Simulation summary

amorphous In-Zn oxide (In:Zn = 2:1), In atom (neighbours O at 2.06, 2.10, 2.11, 2.17 and 2.19 Å; nearest metal Zn at 3.17 Å; 2.39 Å from the defect) at an O vacancy (charge +2; the missing O was bonded to 2 In and 1 Zn; nearest metals In at 2.4 Å, Zn at 2.6 Å, In at 2.8 Å, In at 3.0 Å and In at 3.1 Å) by HSE06 ΔSCF on r2SCAN geometries (remark: not checked against measurements; a learned potential made the glass; without the cell's charged background, about 0.2 eV higher per unit of positive charge) → In 3d chemical shift in binding energy, referenced to the average of all In sites in the defect-free film 0.18 eV
a-In-Zn-O (cation ratio In:Zn = 5:1), In atom (with a share of the trapped electrons; neighbours O at 2.09, 2.22, 2.25, 2.37 and 2.40 Å; nearest metal In at 2.89 Å; 3.95 Å from the defect) at interstitial H (charge -1; as a hydroxyl; nearest metals In at 2.5 Å, In at 2.5 Å, In at 2.6 Å, In at 2.9 Å and In at 2.9 Å) by HSE06 ΔSCF on r2SCAN geometries (remark: not checked against measurements; a learned potential made the glass; the structure isn't a minimum in HSE06; it may ionize in a larger cell; metals trap two of the electrons, and in HSE06 such forms are almost never as stable as charge +1; includes a lasting rearrangement of the glass; without the cell's charged background, about 0.2 eV higher per unit of positive charge) → In 3d chemical shift in binding energy, referenced to the average of all In sites in the defect-free film -0.62 eV
amorphous oxide with a metal composition of In:Ga:Zn = 4:1:1, In atom (neighbours O at 2.11, 2.21, 2.22 and 2.23 Å; H at 1.80 Å; nearest metal In at 3.29 Å; 1.8 Å from the defect) at interstitial H (charge -1; as H on metal; nearest metals In at 1.8 Å, In at 3.1 Å, In at 3.4 Å, In at 3.5 Å and In at 3.5 Å) by HSE06 ΔSCF on r2SCAN geometries (remark: not checked against measurements; a learned potential made the glass; usually not the lowest form at this charge; without the cell's charged background, about 0.2 eV higher per unit of positive charge) → In 3d chemical shift in binding energy, referenced to the average of all In sites in the defect-free film -0.31 eV
a-In-Zn-O (cation ratio In:Zn = 1:2), In atom (with a share of the trapped electrons; neighbours O at 2.11, 2.16, 2.24 and 2.26 Å; nearest metal In at 2.98 Å; 3.97 Å from the defect) at interstitial H (charge -1; as a hydroxyl; nearest metals Zn at 2.7 Å, In at 2.7 Å, Zn at 2.8 Å, Zn at 3.1 Å and Zn at 3.1 Å) by LAK ΔSCF on r2SCAN geometries (remark: not checked against measurements; a learned potential made the glass; it may ionize in a larger cell; metals trap two of the electrons, and in HSE06 such forms are almost never as stable as charge +1; includes a lasting rearrangement of the glass; without the cell's charged background, about 0.2 eV higher per unit of positive charge) → In 3d chemical shift in binding energy, referenced to the average of all In sites in the defect-free film -0.47 eV